DFT results

When an AgInBi(100) slab (space group Immm) (4.2 Å slab) is calculated with r2SCAN, the γ_surf is 0.49 J m-2.

We ran r2SCAN+rVV10 on a neutral La interstitial in Ba4La3YTe8 (space group R-3m) (32-atom cell, from the pure elements) and found that its formation energy E_f is 3.04 eV.

We ran HSE06 on a Sc₄CP₂(010) slab (space group Pbam) (10.3 Å slab) and found that its computed energy gap is 0.00 eV.

When the (110) surface of BaPdS2 (space group Cmcm) (5.7 Å film) is calculated with AM05, the ionization potential (IP) is 3.09 eV.

When Sc₈CoAu₅Cu₂ (space group I4/mmm) is calculated with PBEsol, the D_calc is 8.903 g cm⁻³, the average nearest-neighbor distance is 2.812 angstrom, the length of lattice vector a is 4.640 angstrom, the length of lattice vector c is 26.52 angstrom, the average distance d_avg from Au to the 8 nearest atoms is 2.879 angstrom and the average distance d_avg from Co to the 8 nearest atoms is 2.810 angstrom.

We ran PET-MAD-S 1.6 (machine-learned potential) on Sc substituting for Zr in ZrNbW4 (space group F-43m) (1 in 4) and found that its ΔE_sub is 0.29 eV.

When a Zr atom occupying a Hf lattice site (Zr_Hf) (next to 6 N) in Hf₂Nb₂CN₃ (space group P4/mmm) (1 out of 8) is calculated with r2SCAN+SOC, the N(E) within ~0.4 eV of EF is 0.403 states/eV per atom.

We ran HSE06 on the (001) surface of CoAsTe (space group P213) (14.8 Å film) and found that its average nearest-neighbor distance is 2.405 angstrom, its vertical distance between the film's topmost and bottommost nuclei is 13.49 angstrom and its minimum interatomic distance is 2.277 angstrom.